Calculations on an SnS-type monolayer of SnSiS2 (Si and S above, Sn and S below) (uniform polarization reversal at fixed lattice) with DFT-r2SCAN (remark: not checked against measurements; the gap closes away from the polar form, so it's sensitive to the k-mesh) yield a polarization switching barrier of 912.08 meV per 4-atom cell.